First-principles data

lithium strontium orthosilicate (Li2SrSiO4) (I-42m, #121), neutral missing Si atom, 32-atom supercell by hybrid DFT (HSE06) => computed widest band gap in the vicinity of the Fermi level 3.079 eV, computed energy gap between occupied and unoccupied states 2.205 eV, cell spin magnetic moment 4 Bohr magnetons, largest on-site spin moment 0.741 Bohr magnetons